{"compound": "MnSe", "space_group": "I-4m2", "system": "-3.6% biaxial strain parallel to (110)", "method": "DFT-PBE", "computed band gap [eV]": 1.2, "experimental value": "unstrained MnSe (NaCl type, Fm-3m): band gap = 2.5 eV"}